Simulation summary

| formula | space group | case | method | result |
|---|---|---|---|---|
| rock-salt NaBr | Fm-3m | +2% uniaxial strain along [110] | PET-OMAD-S+D3(BJ) (machine-learned potential) | strain energy per atom 0.880 meV/atom; uniaxial tensile stress (negative in compression) 0.574 GPa |
| Ba-Pt-Cu compound BaPt2Cu3 | P6/mmm, #191 | - | r2SCAN | room-temperature resistivity 15.3 μΩ·cm |